Formula & Symmetry & System & Functional & Remark & Result \\
\hline
layered hexagonal (held flat) GaN with Ca on 16.7% of the cation sites and Hf on 16.7% of the cation sites & - & clamped to the wurtzite phase's (0001) plane at 0% biaxial strain, one quasi-random Ga32Ca8Hf8N48 cell & LDA & not checked against measurements & energy relative to the wurtzite film 320.1 meV per formula unit \\
Ta-decorated Σ27 (115)[11̄0] STGB in face-centered cubic Cu & - & substituting for Cu, 1.0 solute atoms per nm² & r2SCAN + Landauer transport & this method missed its lab check on pure metals' clean boundaries; may depend on the cell's size; may not be converged; the boundary changed form in its last relaxation & ΔRA relative to the clean boundary 0.221 fΩ m²; specific resistance (resistance × area) 0.342 fΩ m²; mean electron reflectivity 27.9 %; G/A (Landauer) 0.8146 ×10¹⁵ S/m² \\
amorphous indium gallium zinc oxide with an atomic ratio of In:Ga:Zn = 10:1:1 & - & In atom (bonded to 5 O; 2.62 Å from the defect) at interstitial H (charge -1; as H on metal; nearest metals In at 1.8 Å, In at 2.6 Å, In at 2.9 Å, In at 3.0 Å and In at 3.1 Å) & r²SCAN & such values missed their lab check, which had only other elements; a learned potential made the glass; the structure isn't a minimum in HSE06; usually not the lowest form at this charge & ¹¹⁵In C_Q -162 MHz; electric-field-gradient (EFG) asymmetry η 0.41 \\
V_O near the SiO₂/4H-SiC interface, polar (0001) and (000-1) faces & - & 5.6 Å into the amorphous SiO2 from interface 2, the C face, (000-1), of 4H-SiC against SiO2, total charge 0, reaction: Si-Si + H2 → Si-H + H-Si & HISS + transition-state theory with a kT/h prefactor & one path at one site in one model; not checked against measurements & base-10 logarithm of the zero-point-corrected forward rate in s⁻¹ at 125 °C -20.8; base-10 logarithm of the zero-point-corrected forward rate in s⁻¹ at 400 °C -6.8; log10 of the ZPE-corrected reverse rate constant in s⁻¹ at 125 °C -26.8; log10 of the ZPE-corrected reverse rate constant in s⁻¹ at 400 °C -10.4 \\
amorphous HfO2 with 6.7 F per nm² & - & etch step *HfF4 + HCl(g) → *HfF4-Cl + H (on 1 O), where Cl is shared with Hf (HCl splitting its H-Cl bond), at a site where one Hf atom starts bonded to O at 1.96, O at 2.03, O at 2.03, F at 2.16, F at 2.18, F at 2.25, F at 2.43 Å, 1.19 nm² cell & rev-vdW-DF2//r2SCAN+rVV10 & not checked against measurements; a barrierless path may exist; a higher saddle may lie on the way; one patch of a glass that a learned potential made; one site of one small amorphous model; other bonds change too; the product isn't quite the equation's; the saddle covers only a later part of the step; the saddle covers only part of the step; the saddle may be that of another motion; the surface is metastable, as it has a lower form & E_a,rev 0.53 eV \\
amorphous indium gallium zinc oxide with an atomic ratio of In:Ga:Zn = 3:1:1 & - & O atom (bonded to 2 In and 1 Ga; 3.35 Å from the defect) at interstitial H (charge +1; as a hydroxyl; nearest metals In at 2.6 Å, Ga at 2.7 Å, In at 2.7 Å, In at 2.8 Å and In at 2.8 Å) & LAK on r2SCAN geometries & such values missed their lab check; a learned potential made the glass & nuclear quadrupole coupling constant C_Q of ¹⁷O 5.51 MHz \\
ordered Hf₀.₅Zr₀.₅O₂ & Pc & substitutional Ta impurity at the Hf site complexed with a substitutional Si impurity at the Hf site, an ordered alloy, in its lowest form at each charge & HSE06 & its two charges lie on unlike sites or axes; not checked against measurements & transition level (+/−) above E_v 4.82 eV; ∂(ε(+1/-1) − E_VBM)/∂P 14 meV/GPa; pressure coefficient of the depth of the (+1/-1) charge transition level below the conduction band edge -3 meV/GPa \\
a single Ru adatom at a close-packed step of Nb(110) & - & - & RPBE & the same calculation in r2SCAN+rVV10 missed its lab check on barriers; the adatom is metastable, as it's lower once it enters or rearranges the surface; the slab's magnetism may be an artefact & E_d on the upper terrace (hop mechanism) 0.425 eV; energy barrier for hops parallel to the step, at its lower edge 0.425 eV; step-down diffusion barrier via the hopping mechanism, relative to the upper-edge site 1.406 eV; additional step-edge barrier for hopping down, taken as descent saddle energy minus terrace saddle energy 0.968 eV; exchange barrier for interlayer transport down the step, measured from the upper-edge site 0.526 eV; excess energy of the exchange-descent transition state over the terrace-diffusion transition state 0.088 eV \\
antipolar orthorhombic (Pbca) Hf0.5Zr0.5O2 with Ca on 6.25% of the cation sites and compensating vacancies on 3.12% of the O sites & - & clamped to the polar phase's (001) plane at +2% biaxial strain, in its own lowest orientation, one quasi-random Hf15Zr15Ca2O62 cell & LDA & not checked against measurements & ΔE relative to the polar Pca2_1 film -34.2 meV per formula unit \\
ZrHI₃ on the Al-terminated (110) surface of D0₂₃ ZrAl₃ & - & - & optB88-vdW//rev-vdW-DF2 & the same calculation in rev-vdW-DF2 missed its lab check & formation energy relative to Zr(s), HI(g) and H₂(g) -6.71 eV \\
a bilayer of GaSe-type In2SSe (S-In-In-Se from the bottom) in AbbA CaaC stacking & - & sites lettered from the bottom, anions in capitals & HSE06-D3(BJ) on r2SCAN+rVV10 geometries & not checked against measurements & potential step ΔV (upper minus lower vacuum) 326.2 mV \\
Na₂Si₂O₅ in non-crystalline form & - & reaction Na-O + HF → Na-F + H-O of one molecule with one Na-O bond, at one 2.55 Å bond picked for a low transition state, with the attacked Na bonded to 5 O, and the leaving O to 1 Si and 3 Na at angles of 84°, 89° and 161° to the bond & r2SCAN+rVV10 & this method missed its lab check on reaction energies; a learned potential made the glass; other bonds change too; the search is unsure in glasses with a metal; the molecule falls apart with no barrier; the attacked bond doesn't fully break & free energy change of the reaction at 25 °C with every gaseous species at 1 bar -1.33 eV; free energy change of the reaction at 400 °C with every gaseous species at 1 bar -0.74 eV; free energy change of the reaction at 900 °C with every gaseous species at 1 bar 0.02 eV \\
H₂O₂(ads) → OOH(ads) + H(ads) on MeCp-covered Rh(111) (1.9 MeCp/nm²) & - & 1.57 nm² cell & r2SCAN+rVV10//rev-vdW-DF2 & the same calculation in rev-vdW-DF2 missed its lab check on clean surfaces' barriers; the slab's lower magnetic state isn't used & activation energy (E_a) relative to the adsorbed reactant state 0.52 eV \\
AlH(CH₃)₂* → AlH(CH₃)* + CH₃* on Al-terminated RuAl(100) with 11.2 CO nm⁻² preadsorbed & - & 1.07 nm² cell & harmonic transition-state theory on rev-vdW-DF2 & this method missed its lab check on clean surfaces' barriers; the layer rearranges into a higher form than its reference, and a lower one may exist; an adsorbed state may be short-lived; the barrier may be too low, as DFT didn't follow the whole path & log10 of the reverse rate coefficient in s⁻¹ per surface site at 300 °C, for unit coverages of the reacting species 4.1 \\
hydrolytic scission of the Si–N linkage of Si(OSiH₃)₃-NHSiH₃, a molecular model of silicon oxynitride, facilitated by NH₃ in aqueous medium & - & 3 further explicit waters, etchant at 1 mol/L, associative path & r2SCAN-D4/SMD//B3LYP-D4 & this method missed its lab check; the change with temperature is unreliable; ωB97M-V's Si-N barriers are far below those from measured etch rates & log10 of the pseudo-first-order Eyring rate constant per bond in s⁻¹ at 80 °C and 1 mol/L etchant 3.7 \\
α-cristobalite SiO2(101) with 4.9 single silanols per nm² & - & band of the S-H stretch of SH bonded to Hf (one mode per cell) at the reacting site after the step O-HfBr3* + H2S → O-HfBr2(SH)* + HBr (earlier: HfBr4 binds at O-H and loses Br as HBr), 1.6 nm² cell & rev-vdW-DF2 & not checked against measurements; the product may have lower forms & infrared intensity per cell for polarization perpendicular to the surface 0.1 km/mol \\
the gas-phase dissociative ionization e⁻ + Cu(nacnac)(PF3) → Cu(PF3)⁺ + nacnac + 2 e⁻ & - & nacnac: N,N'-dimethyl-2,4-pentanediiminato & B2GP-PLYP-D3(BJ)//ωB97X-D3(BJ) & not checked against measurements; spin-contaminated & thermodynamic threshold (T = 0 K) 11.39 eV \\
MoO₂Br₂ adsorbate on the Si termination of Mo₃Si(110) with an existing N(CH₃)₂ adlayer (3.7 N(CH₃)₂ nm⁻²) & - & 1.35 nm² cell & r2SCAN+rVV10//rev-vdW-DF2 & the same calculation in rev-vdW-DF2 missed its lab check on clean surfaces; the layer rearranges into a higher form than its reference, and a lower one may exist; the search may have missed a lower arrangement of the layer & adsorption energy E_ads (negative = bound) -3.19 eV \\
surface reaction cyclo[CH(SiH₂)CHCHCHCH]* → cyclo[CH(SiH)CHCHCHCH]* + H* over the Si-terminated (110) plane of Mo₅Si₃ & - & - & harmonic transition-state theory on RPBE//rev-vdW-DF2 & - & log10(k_f/s⁻¹) at 200 °C 8.0; log10(k_f/s⁻¹) at 300 °C 8.9; log10(k_f/s⁻¹) at 400 °C 9.5; log10 of the reverse rate coefficient in s⁻¹ per surface site at 300 °C, for unit coverages of the reacting species 7.4 \\
F-doped ML MoS₂, 8.6 nm⁻² of F on S sites & - & recoil ejection of MoF from the surface, kick along the outward normal to the group MoF as a whole with ligands that it shared with its neighbours, which has 3 Mo-S, 2 Mo-F and 2 F-Mo bonds to the surface and whose Mo lies 1.90 Å below the highest atom, 1.40 nm² cell at 0 K & r²SCAN & not checked against measurements & unrelaxed removal energy of neutral MoF (all atoms fixed) 9.60 eV \\
AlP (F-43m) at a substitutional Si doping level of 7.6×10²⁰ cm⁻³ (Al-site dopant fraction x = 3.12%) & - & periodic array of neutral dopants, at the undoped r2SCAN lattice, no spin-orbit coupling & HSE06 on r2SCAN geometries & not checked against measurements & E_F − E_C 0.343 eV \\
3C-SiC & - & substitutional Pt impurity at the Si site, 3C polytype, charge +1, spin 1/2, about C1 symmetry, nucleus: Si with 4 C at 1.86 to 1.88 Å, 3.12 Å from the atom with the most spin & PBEsol on HSE06 geometries & the isotropic part lacks core polarization & Si-29 contact hyperfine constant 4.37 MHz; anisotropic ²⁹Si hyperfine constant b (A∥ = a + 2b) 0.00 MHz \\
Si-I & - & Se substitutional complexed with an Au substitutional, net spin 1 μB at charge 0 and 0 μB at charge -1 & HSE06 & such values missed their lab check & FWHM at 0 K of the luminescence from hole capture by a centre of charge -1 0.12 eV \\
hexagonal TaSi₂ & P6₂22 & solute Rh atoms, rich limits set by the pure elements or spontaneous vacancies, ignoring other compounds & RPBE on r2SCAN geometries & not checked against measurements & activation energy for interstitial diffusion at equilibrium under Ta-rich conditions, referenced to the most stable site 4.04 eV; activation energy for interstitial diffusion at equilibrium under Si-rich conditions, referenced to the most stable site 4.34 eV \\
single Cl atom inserted into amorphous W₆₄B₂₀N₁₆ & - & in one cell, at the highest saddle of the easiest endless path, with nearby atoms W 2.22, W 2.27, W 2.31, W 2.44, N 2.53, N 2.55, W 2.57 Å away, without zero-point energy & PBEsol on rescaled r2SCAN geometries & not checked against measurements; an unconverged hop may be higher; for H in metallic glasses such barriers are mostly above the measured ones; a learned potential made the glass & activation energy for permeation per atom relative to Cl₂ gas 5.31 eV \\
beta-Si₃N₄ & P6₃/m & substitutional Pb impurity at the Si site, neutral, averaged over directions & PBEsol (partly with r2SCAN force constants) + T-matrix and Boltzmann transport & the same calculation in r2SCAN missed its lab check; rough, as it's largely extrapolated to long waves; this method makes the pure crystal's conductivity far too high & phonon heat conductivity for 1 × 10²¹ defects per cubic centimeter at 300 K 12.5 W/mK \\
hexagonal VSi₂ & P6₂22 & interstitial N atom, most stable site, N next to 2 Si and 3 V, N taken from NH3 with release of H2 & RPBE on rescaled r2SCAN geometries & not checked against measurements & energy of solution ΔE_sol (ZPE not included) 2.93 eV; energy of solution corrected for zero-point vibrations using r2SCAN frequencies 2.54 eV \\
AlSb & F-43m & vacancy on Sb's site, charge +3 & PBEsol (partly with r2SCAN force constants) + T-matrix & not checked against measurements; the defect's scattering is probably a little low; a charged defect's resonance can depend on the cell's size; a lower structure may have been missed; this charge state may not be the stable one & lowest resonance frequency of phonon scattering from scattering phase shifts, sharp and broad resonances alike 3.3 THz \\
CaMgSi₂O₆ in non-crystalline form & - & reaction Ca-O + H2 → Ca-H + H-O of one molecule with one Ca-O bond, at one 2.33 Å bond picked as typical, with the attacked Ca bonded to 8 O, and the leaving O to 1 Si, 1 Mg and 2 Ca at angles of 84°, 91° and 140° to the bond, at the transition state & r2SCAN+rVV10 & a learned potential made the glass; other bonds change too & r(Ca_attacked–O_leaving) 3.24 Å; Ca–H attack distance (target atom to the attacking atom of the molecule) 2.11 Å; distance between the molecule's attacking and transferred hydrogen atoms 1.00 Å; leaving O–transferred H separation 1.15 Å \\
reaction Ni(iPr-amd)2(g) + 3 Al(N(CH3)2)3(g) → NiAl3(s) + HiPr-amd(g) + CH3CHCH2(g) + 9 CH3NCH2(g) + CH3CCH(g) + CH3CN(g) + 9/2 H2(g) + NH3(g) & - & HiPr-amd: N,N'-diisopropylacetamidine, iPr-amd: N,N'-diisopropylacetamidinate & r2SCAN+rVV10//rev-vdW-DF2 & this method missed its lab check, putting depositions too far uphill & electronic reaction energy ΔE_r 15.70 eV; free energy change of the reaction at 200 °C, 1 bar of each gas 2.88 eV; free energy change of the reaction at 300 °C, 1 bar of each gas 0.60 eV; free energy change of the reaction at 400 °C, 1 bar of each gas -1.67 eV \\
reaction Ir(EtCp)(chd)* → Ir(cyclo[CH2CHCHCHCHCH])(EtCp)* + H* on Ir(111) precovered with 5.6 NH per nm² & - & 1.61 nm² cell, chd: 1,3-cyclohexadiene & rev-vdW-DF2 & this method missed its lab check on clean surfaces' barriers; the layer rearranges into a lower form than its reference; counts from the reactant's rearranged layer; the search may have missed a lower arrangement of the layer & activation energy (E_a) relative to the adsorbed reactant state 1.09 eV \\
parallel bilayer GaSe sliding from the AbbA BccB to the AbbA CaaC configuration & - & under a vertical pressure of 2 GPa, sites lettered from the bottom, anions in capitals & rev-vdW-DF2 & not checked against measurements; sensitive to the choice of valence shells & shear domain wall energy (Frenkel-Kontorova model) 0.975 eV/nm; tensile domain-wall energy per unit length in the FK model 1.565 eV/nm; width of a tensile domain wall in the Frenkel–Kontorova model 4.55 nm \\